Computed values

formula & space group & system & method & surface energy per unit area [J m-2] \\
\hline
La$_3$GaC & Pnma & (001) surface & r²SCAN & 0.82 \\
CsZr$_4$Ga$_2$Sn$_2$ & Cmmm & (010) surface & r²SCAN & 0.28 \\
Ni$_2$CrTh$_4$N$_7$ & Immm & (110) surface & r²SCAN+rVV10 & 1.74 \\
Li8Ca & I4/mmm & (100) surface & r²SCAN & 0.48 \\
HfMo$_7$ & C2/m & (100) surface & r²SCAN & 3.08 \\
AgNi$_4$O$_8$ & I4/m & (301) surface & r²SCAN & 1.71 \\
double perovskite Ba$_2$ScNbO$_6$ & Fm$\bar{3}$m & (100) surface & r²SCAN & 1.18 \\
Ba$_2$SrMgTa$_2$O$_9$ & P3m1 & (01$\bar{1}$2) surface & r²SCAN & 1.07 \\